Computed values

compound, system, method, remark, "core-level C 1s binding-energy shift (relative to C bonded to H, O and C in gaseous MeCHO) [eV]"
amorphous SiO2 with 4.1 F per nm², "C atom (in C2H4O; bonded to H, O and C, and to O of the surface) of reacted MeCHO (inserted into a surface Si-O bond), coverage 0.69 per nm²", PBEsol ΔSCF on r2SCAN+rVV10 geometries, "not checked against measurements; one small patch, and a learned potential made the glass; the surface is metastable, as it has a lower form; other products may be lower", 0.32